Simulation summary

[SCAN+rVV10] Sr2CaGa2P4 (space group P1) (remark: doubtful: it includes the strain energy of another functional's geometry): energy of mixing from Sr3Ga2P4 and Ca3Ga2P4 in the C2/c structure = 1.108 meV/atom